{"compound": "molybdenum(IV) sulfide", "system": "nanosheet", "method": "DFT (PBEsol)", "average two-dimensional elastic modulus E_2D [N/m]": 134.4}
{"compound": "ScSbSeTe2", "system": "sheet", "method": "vdW-DF-cx", "average two-dimensional elastic modulus E_2D [N/m]": 66.20}